According to PBE+U, Cr2FeF9 [Cmcm] has a formation enthalpy of -2.9 eV per atom.
At the DFT-r2SCAN level, Sr2CrTiO6 [Fm-3m, cubic] shows a formation enthalpy of -3.1 eV per atom.
At the DFT-PBE level, TiCr6Ge6 [P6/mmm, hexagonal] shows a formation enthalpy of -0.1 eV per atom.
At the DFT-PBE level, SnGe3Te4 [C2/m, monoclinic] (remark: doubtful: it includes the strain energy of another functional's geometry) shows a formation enthalpy of -0.1 eV per atom.
According to rVV10, SnZnS2 [P-6m2, hexagonal] has a formation enthalpy of -0.6 eV per atom.
At the DFT-PBEsol level, MgZnW2O6 [R3] shows a formation enthalpy of -1.9 eV per atom.
At the DFT-PBE level, InGaP2 [Cm, monoclinic] shows a formation enthalpy of -0.3 eV per atom.
At the PBE+D3(BJ) level, HfSnSSe3 [P3m1, trigonal] shows a formation enthalpy of -0.9 eV per atom.
According to MACE-MPA-0 (machine-learned potential), Sb2O2Te [R3m, rhombohedral] (remark: doubtful: it includes the strain energy of another functional's geometry) has a formation enthalpy of -0.6 eV per atom.
At the DFT-PBEsol level, Li5Cl4Br [R-3m, rhombohedral] shows a formation enthalpy of -1.8 eV per atom.
At the DFT-PBE level, CoVFeSi2 [Pbcm, orthorhombic] shows a formation enthalpy of -0.5 eV per atom.
According to MACE-MPA-0 (machine-learned potential), TiAl5 [C2/m, monoclinic] has a formation enthalpy of -0.2 eV per atom.
At the r²SCAN+rVV10 level, Mg2Cu3O5 [Imm2] (remark: doubtful: it includes the strain energy of another functional's geometry) shows a formation enthalpy of -1.5 eV per atom.
At the PBE+rVV10L level, NbAg [Pm-3m, cubic] shows a formation enthalpy of 0.5 eV per atom.
At the SevenNet-0 (machine-learned potential) level, Li5NbO5 [C2/m, monoclinic] shows a formation enthalpy of -2.3 eV per atom.
According to MACE-MPA-0 (machine-learned potential), barium carbonate [P63/mmc, hexagonal] has a formation enthalpy of -2.3 eV per atom. In the lab, BaCO3 (witherite, Pnma) shows a formation enthalpy of -1216.3 kJ/mol (298 K).
At the MACE-MPA-0+D3(BJ) (machine-learned potential) level, In2PAs [Ama2, orthorhombic] shows a formation enthalpy of -0.2 eV per atom.
At the PBE+U level, Na11Ag3Fe2O9 [P3, trigonal] shows a formation enthalpy of -1.3 eV per atom.
At the PET-MAD-S 1.6 (machine-learned potential) level, Li2SrTa2Te7 [I4/mmm, tetragonal] shows a formation enthalpy of -0.6 eV per atom.
According to DFT-PBE, CsRbGeBr3I3 [C2, monoclinic] has a formation enthalpy of -1.2 eV per atom.
According to DFT-r2SCAN, Ga2AlPAs2 [I-4m2, tetragonal] has a formation enthalpy of -0.5 eV per atom.
At the DFT-PBE level, a sheet of Sn2Se3Te shows a formation enthalpy of -0.3 eV per atom.
At the PET-OMAD-S (machine-learned potential) level, In5PSb4 [R3m] shows a formation enthalpy of -0.1 eV per atom.
According to AM05, HfZrTi2Ge2Si6 [C2, monoclinic] (remark: doubtful: it includes the strain energy of another functional's geometry) has a formation enthalpy of -0.6 eV per atom.